First-principles data

Crystal	Symmetry	System	Theory	Remark	Result
low-density non-crystalline InGaZnO4 (mass density 5.24 g/cm³)	-	24 Ga atoms, pristine, quenched model 3	r2SCAN with semicore states	such values missed their lab check; a learned potential made the glass	average magnitude of the ⁷¹Ga quadrupole coupling constant C_Q over all Ga atoms 18.1 MHz; average magnitude of C_Q(⁷¹Ga) for the 21 Ga atoms bonded to 4 O 18.4 MHz; average magnitude of C_Q(⁷¹Ga) for the 3 Ga atoms bonded to 5 O 16.0 MHz
H–Si(100)(2×1) with one Si–H bond per dimer atom	-	O atom (in C11H21O2; bonded to H and C; donating an H bond to O) of reacted 2,2,6,6-tetramethyl-3,5-heptanedione (enol) (turned into C11H21O2 (with H from the slab, on Si)), adsorption density 0.42 nm⁻²	r2SCAN ΔSCF on r2SCAN+rVV10 geometries	its lab check passed, but had no case like this; other products may be lower	BE(O 1s) relative to E_vac of the surface prior to adsorption (single-line experimental calibration) 537.26 eV
pyridine adsorbed on Si0.5Ge0.5(100), with OH on each dimer's Si and H on its Ge, on alternate sides of the row	-	coverage 0.82 × 10¹⁴ cm⁻², molecular state	r2SCAN+rVV10	not checked against measurements; one random arrangement of the alloy	electronic adsorption energy ΔE_ads, exothermic negative -0.79 eV
Ta	Im-3m	free-standing (110) slab, 1.4 nm thick,, 6 atomic layers thick, [1-1-1] transport direction, T = 300 K	PBEsol on rescaled r2SCAN geometries	not checked against measurements	ballistic conductance per unit width at E − E_F = -0.2 eV 25.7 G₀/nm; ballistic conductance per unit width at E − E_F = -0.1 eV 24.5 G₀/nm; ballistic conductance per unit width at E − E_F = +0.1 eV 24.3 G₀/nm; ballistic conductance per unit width at E − E_F = +0.2 eV 23.8 G₀/nm